First-principles data

compound & space group & system & method & remark & smallest-magnitude principal value of the ¹⁴N hyperfine tensor [MHz] & ¹⁴N A-tensor eigenvalue of intermediate magnitude [MHz] & largest-magnitude principal value of the ¹⁴N hyperfine tensor [MHz] & core contribution to A$_{iso}$(¹⁴N) [MHz] \\
\hline
wurtzite AlN & P63mc & C on Al's site, charge 0, spin 1/2, about Cs symmetry, nucleus: N with 1 C at 1.48 Å and 3 Al at 1.94 to 2.03 Å, 1.48 Å from the atom with the most spin & hybrid DFT (HSE06) & - & 0.30 & -5.00 & -5.86 & -0.26 \\
β-Si3N4 & P63/m & Mg on Si's site, charge 0, spin 1, about Cs symmetry, nucleus: N with 3 Si at 1.72 to 1.74 Å, 5.58 Å from the atom with the most spin, mean of 2 alike & hybrid DFT (HSE06) & - & 0.43 & 0.49 & 3.21 & -0.84 \\
Si2N2O & Cmc21 & vacancy of O, charge +1, spin 1/2, about Cs symmetry, nucleus: N with 3 Si at 1.69 to 1.75 Å, 1.69 Å from the atom with the most spin, mean of 2 alike, the higher in isotropic coupling's size of 2 such & hybrid DFT (HSE06) & this charge is never the stable one & 10.1 & 10.3 & 18.6 & -2.53 \\
gallium(III) nitride (GaN) & - & Co-on-Ga substitution (CoGa), charge -1, spin 3/2, about C3v symmetry, nucleus: N with 3 Ga at 1.91 Å and 1 Co at 2.03 Å, 2.03 Å from the atom with the most spin, mean of 4 alike & hybrid DFT (HSE06) & - & 3.71 & 3.84 & 6.26 & -0.77 \\
c-boron nitride & - & N self-interstitial ($\mathrm{N_{i}}$), charge +1, spin 1, about D2d symmetry, nucleus: N with 1 N at 1.24 Å and 2 B at 1.49 Å, part of the defect and with the most spin, mean of 2 alike & hybrid DFT (HSE06) & - & -0.84 & -10.3 & 50.6 & -22.9 \\
m-hafnium dioxide & - & N-on-O substitution complexed with a F-on-O substitution (NO–FO), charge -1, spin 1/2, on the O site with 4 Hf at a mean 2.20 Å and the O site with 3 Hf at a mean 2.08 Å, about C1 symmetry, nucleus: N with 4 Hf at 2.11 to 2.19 Å, part of the defect, 4.56 Å from the atom with the most spin & hybrid DFT (HSE06) & - & 0.12 & 0.17 & 0.36 & -0.03 \\
diamond cubic Si & Fd-3m & Sn on Si's site next to interstitial N, charge 0, spin 1/2, about Cs symmetry, nucleus: N with 3 Si at 1.73 to 1.76 Å, part of the defect, 1.73 Å from the atom with the most spin & hybrid DFT (HSE06) & sensitive to the k-mesh & 0.22 & 0.37 & 2.18 & -0.29 \\